Simulation summary

Formula; Symmetry; System; Method; Remark; Result
Si vacancy on Mo/Si-terminated A15 Mo3Si(211); -; bulk-truncated surface, most stable termination; RPBE; "not checked against measurements; this ideal face wouldn't be stable in equilibrium"; effective formation energy (against the bulk, stoichiometric crystal at 300 °C) 2.19 eV
V_Ti at the Si-terminated (100) surface of FeB-type TiSi; -; bulk-truncated surface, most stable termination; PBEsol; "not checked against measurements; its lowest form is Si vacancy plus Ti vacancy plus Si adatom; a lower form of the defect may exist; uses lower magnetic states in which it wasn't relaxed; this ideal face wouldn't be stable in equilibrium"; effective formation energy (against the bulk, stoichiometric crystal at 300 °C) 1.02 eV
Ru2Al3; I4/mmm; interstitial Al; r2SCAN; "not checked against measurements; uses lower magnetic states in which it wasn't relaxed"; effective formation energy (stoichiometric crystal at 300 °C) 5.29 eV
adsorbed Si atom on Si/Ta-terminated Ta2Si(110) (CuAl2 structure); -; bulk-truncated surface, most stable termination; RPBE; "not checked against measurements; this ideal face wouldn't be stable in equilibrium"; effective formation energy (against the bulk, stoichiometric crystal at 300 °C) 0.11 eV
copper adatom on the aluminum/copper-terminated (100) face of CuAl (C2/m); -; ideally cleaved surface, lowest-energy termination, cell angle β = 125°; PBEsol; "not checked against measurements; a lower form of the defect may exist; this ideal face wouldn't be stable in equilibrium"; effective formation energy (against the bulk, stoichiometric crystal at 300 °C) 0.81 eV
dizirconium silicide (Zr2Si); I4/mcm, #140; Si_Zr–V_Zr defect complex; RPBE; "the same calculation in r2SCAN missed its lab check on diffusion in compounds; its lowest form is Si vacancy plus 2 × Si on Zr's site"; effective formation energy (stoichiometric crystal at 300 °C) 5.29 eV
Y vacancy on Al/Y-terminated D019 Al3Y(0001); -; without surface reconstruction; RPBE; "not checked against measurements; its lowest form is Al vacancy plus Al on Y's site; this ideal face wouldn't be stable in equilibrium"; effective formation energy (against the bulk, stoichiometric crystal at 300 °C) 0.80 eV
RhSi; Pnma; Si vacancy; RPBE; the same calculation in r2SCAN missed its lab check on diffusion in compounds; effective formation energy (stoichiometric crystal at 300 °C) 1.96 eV